DFT results

When HfTi3N2 (P4mm) is calculated with DFT (PBEsol), the average DOS within approximately ±0.2 eV of the Fermi level is 0.498 states/eV per atom.
We ran optB88-vdW on FeRh₅ (No. 123) (at 15 GPa) (remark: not the ground state) and found that its average DOS within approximately ±0.2 eV of the Fermi level is 1.202 states/eV per atom, its spin polarisation in the vicinity of the Fermi level is 4.95 % and its maximum spin magnetic moment on a single atom is 2.161 Bohr magnetons.